Compound, Symmetry, Method, Remark, Result
orthorhombic MoWB, No. 63, DFT-PBEsol, -, K0 324 GPa
CsHSe, R3m, PET-OMAD-S (machine-learned potential), without LO-TO splitting, top zone-centre optical mode 2276 cm⁻¹